Calculated properties

reaction H2* → 2 H* on Ru(0001) precovered with 1.9 PhEt per nm², 1.59 nm² cell, PhEt: ethylbenzene by r2SCAN+rVV10//rev-vdW-DF2 (remark: not checked against measurements; an adsorbed state may be short-lived) → reaction energy with each species adsorbed separately -0.65 eV
CH<sub>3</sub>Cl* dissociation to CH<sub>3</sub>* + Cl* at the (321) surface of molybdenum by optB88-vdW//rev-vdW-DF2 (remark: not checked against measurements) → reaction energy with each species adsorbed separately -2.75 eV
a-SiO<sub>2</sub> (4.1 OH/nm²), reaction Mo(CO)6 → Mo(CO)5* + CO at a full inhibitor layer of 2,2,6,6-tetramethyl-3,5-heptanedione (enol) (bound by Hthd + OH* → C11H19O2* + H2O; 1.4 per nm²), 1.45 nm² cell by rev-vdW-DF2//r2SCAN+rVV10 (remark: not checked against measurements; one patch of a glass that a learned potential made; the reference layer relaxed to a lower form; the slab has a lower form) → adsorbed-product state energy with respect to the isolated reactants 0.99 eV